Simulation summary

crystal & system & functional & remark & result \\
\hline
Rh(CH3C(O)CHC(CH2)O)(C2H4)2/Rh(111) & - & rev-vdW-DF2 & - & C-H bond length within the adsorbate 1.14 Å; longest Rh-O bond length within the adsorbate 2.32 Å; longest C-O bond length within the adsorbate 1.32 Å \\
MoHCp2 adsorbed on Mo/N-terminated β-Mo2N(001) & - & rev-vdW-DF2 & - & C-H bond length within the adsorbate 1.14 Å \\
SiCl3CH3 adsorbed on Si-terminated MnP-type RhSi(011) (axes b < a < c) & - & rev-vdW-DF2 & - & C-H bond length within the adsorbate 1.10 Å; C-Si bond length within the adsorbate 1.84 Å; longest Si-Cl bond length within the adsorbate 2.07 Å \\
SiBr3CH3 adsorbed on Si-terminated C54-TiSi2(111) & - & rev-vdW-DF2 & - & C-H bond length within the adsorbate 1.10 Å; C-Si bond length within the adsorbate 1.85 Å; Si-Br bond length within the adsorbate 2.23 Å \\
Ru(CH2CHCH2)(cod) adsorbed on Ru(0001) & cod: 1,5-cyclooctadiene & rev-vdW-DF2 & - & C-H bond length within the adsorbate 1.18 Å \\
C2H6 on the mixed nitrogen/titanium-terminated TiN (100) surface & - & rev-vdW-DF2 & - & C-H bond length within the adsorbate 1.10 Å; C-C bond length within the adsorbate 1.52 Å \\
SiI3CH3 adsorbed on Si-terminated tetragonal MoSi2(112) & - & rev-vdW-DF2 & - & C-H bond length within the adsorbate 1.10 Å; C-Si bond length within the adsorbate 1.87 Å; longest Si-I bond length within the adsorbate 2.50 Å \\
AlH(CH3)I on the mixed aluminum/scandium-terminated Al3Sc (111) surface & - & rev-vdW-DF2 & some starts fell apart, so it may be short-lived & C-H bond length within the adsorbate 1.10 Å; Al-H bond length within the adsorbate 1.89 Å; Al-I bond length within the adsorbate 2.69 Å \\
Ru(CH3CH(CH2)CH3)Cl3 adsorbed on Al-terminated RuAl(100) & - & rev-vdW-DF2 & - & C-H bond length within the adsorbate 1.17 Å; longest Ru-Cl bond length within the adsorbate 2.54 Å \\
CH4 on Ir(111) & - & rev-vdW-DF2 & - & C-H bond length within the adsorbate 1.10 Å \\
CH4 adsorbed on Al/Ni-terminated NiAl(110) & - & rev-vdW-DF2 & - & C-H bond length within the adsorbate 1.10 Å \\
SiF3CH3 on Si-terminated NbSi2(10-12) & - & rev-vdW-DF2 & - & C-H bond length within the adsorbate 1.10 Å; C-Si bond length within the adsorbate 1.83 Å; longest Si-F bond length within the adsorbate 1.60 Å \\